{"formula": "CaScCu2Ge2", "sg": "P-3m1", "case": "(11-20) slab, 4.2 Å film", "xc": "HSE", "density of states within about 0.2 eV of the Fermi level [states/eV per atom]": 0.392}
{"formula": "CoCuInBi", "sg": "Pmc2_1", "case": "(110) slab, 9.7 Å film", "xc": "WC", "remark": "doubtful", "density of states within about 0.2 eV of the Fermi level [states/eV per atom]": 0.791}
{"formula": "Co4Pd3", "sg": "Immm", "case": "(110) surface, 10.5 Å film", "xc": "MACE-MPA-0 (machine-learned potential)", "surface energy [J/m2]": 1.62}
{"formula": "CaSn3Se4", "sg": "Cmmm", "case": "neutral tin vacancy defect (site 2 of 2), 32-atom cell, from the pure elements", "xc": "DFT-LDA", "remark": "doubtful: it includes the strain energy of another functional's geometry", "defect formation energy [eV]": 1.60}
{"formula": "half-Heusler TmPtSb", "case": "zirconium dopant on a thulium site, 1 in 8", "xc": "HSE", "remark": "doubtful: the cells may be in different spin or electronic states, so their differences needn't come from the stated change", "density of states within about 0.4 eV of the Fermi level [states/eV per atom]": 0.283, "spin polarisation near the Fermi level [%]": -87.71, "net spin moment of the cell [μB]": 13, "largest spin moment on one atom [μB]": 2.007}
{"formula": "ZrTiPd2Cu2Al2", "sg": "P-4m2", "case": "vanadium dopant on a titanium site, 1 in 4", "xc": "HSE", "substitution energy [eV]": 1.15}
{"formula": "ZrSn2SSe5", "sg": "Cm", "xc": "r²SCAN+D3(BJ)", "energy of formation [eV/atom]": -0.81}
{"formula": "Au3In3Sb", "sg": "R-3", "case": "(11-20) slab, 8.3 Å film", "xc": "HSE", "work function [eV]": 4.22}
{"formula": "Mg2RuH6", "sg": "Fm-3m", "case": "neutral hydrogen vacancy defect, 72-atom cell", "xc": "HSE", "remark": "doubtful", "computed widest gap near the Fermi level [eV]": 1.374}
{"formula": "InGa2P2Sb", "sg": "Cm", "case": "(010) surface, 4.1 Å film", "xc": "SCAN+rVV10", "remark": "doubtful: it includes the strain energy of another functional's geometry", "surface energy [J/m2]": 0.61}
{"formula": "CdGaSbTe", "sg": "R3m", "case": "(11-20) slab, 6.6 Å film", "xc": "r²SCAN+D3(BJ)", "remark": "doubtful: it includes the strain energy of another functional's geometry", "surface energy [J/m2]": 0.51}
{"formula": "PtAg3", "sg": "Pm-3m", "xc": "HSE", "density of states within about 0.4 eV of the Fermi level [states/eV per atom]": 0.232}
{"formula": "NbV3Te8", "sg": "R-3m", "case": "sheet, 1 layer", "xc": "rVV10", "cleavage energy [J/m2]": 0.44}
{"formula": "Cr6N2AsP", "sg": "I-42m", "xc": "GGA-PBEsol", "remark": "doubtful", "volume [Å³/atom]": 10.6}
{"formula": "ordered In0.1Al0.9Sb", "sg": "P1", "case": "magnesium dopant on an aluminum site (site 9 of 9), 1 in 18", "xc": "SCAN+rVV10", "computed widest gap near the Fermi level [eV]": 1.097, "computed gap between filled and empty levels [eV]": 0.000}
{"formula": "W3Ni2N", "sg": "P4_132", "case": "neutral tungsten vacancy defect, 24-atom cell", "xc": "DFT-LDA", "density of states within about 0.4 eV of the Fermi level [states/eV per atom]": 0.705}